DD-r2SCAN gives a pair made of F substituting for O and an O vacancy defect in monoclinic HfO2 (3-fold Hf-coordinated O site (mean distance 2.08 Å) and 3-fold Hf-coordinated O site (mean distance 2.08 Å), total magnetic moment 1 μB for q = +2 and 0 μB for q = +1, metastable configuration for q = +1) (remark: the pair isn't bound at some charges; the host also self-traps holes; such values missed their lab check) a vertical emission energy for recombination of a valence band hole with the defect in charge state +1 of 3.32 eV and a vertical absorption energy for exciting a valence band electron to the defect at charge +2 of 5.49 eV.